First-principles data

r2SCAN+rVV10 gives RuCp2 adsorbed on α-quartz SiO2(10-10) with 7.6 vicinal silanols per nm² (molecular adsorption, coverage 0.76 nm⁻²) a shortest adsorbate-surface Ru(ads)···H(surf) contact (non-bonded) of 2.57 angstrom and a largest change in Ru–C bond distance upon adsorption of 0.030 angstrom.